initially clean monoclinic ZrO2(-111) with 10.5 HCl per nm² adsorbed, removal of one surface atom as ZrCl4(g), periodic surface cell, 1.33 nm² in area; r2SCAN+rVV10 (remark: not checked against measurements; a rebuilt layer, which a real surface needn't reach; an upper bound); removal energy (at the easiest site found, with any ligands taken from the surface): 2.67 eV
intermediate structure of antiparallel bilayer PtSe2 halfway between its AbC-AcB and AbC-BaC states, stacking listed bottom to top, anions in uppercase, symmetric dual-gate doping, electronic temperature 300 K, fixed atomic positions; rev-vdW-DF2 with spin-orbit coupling (remark: not checked against measurements); electronic free energy relative to AbC AcB stacking with 3×10¹³ holes per cm²: 30.76 meV per unit cell; electronic free energy relative to AbC AcB stacking with 1×10¹³ holes per cm²: 30.01 meV per unit cell; electronic free energy relative to AbC AcB stacking with 0.3×10¹³ holes per cm²: 29.66 meV per unit cell; electronic free energy relative to AbC AcB stacking with no carriers: 29.49 meV per unit cell; electronic free energy relative to AbC AcB stacking with 0.3×10¹³ electrons per cm²: 29.41 meV per unit cell; electronic free energy relative to AbC AcB stacking with 1×10¹³ electrons per cm²: 29.22 meV per unit cell